First-principles data

RhNi2Cu2Al5 (P4mm), +1% biaxial strain in the (001) plane, other dimensions held by HSE12s => DOS within ~0.2 eV of EF 0.262 states/eV per atom